Q: What does hybrid DFT (HSE06) give for tetragonal NaBeSb [P4/nmm, tetragonal]?
A: The calculated lowest direct bandgap is 1.01 eV, the density is 4.01 g/cm3 and the energy above the lowest-energy combination of other phases is 33 meV atom⁻¹.
As measured, NaBeSb (Ni2In type, P63/mmc) has a density of 3.71 g/cm³ (directly measured density).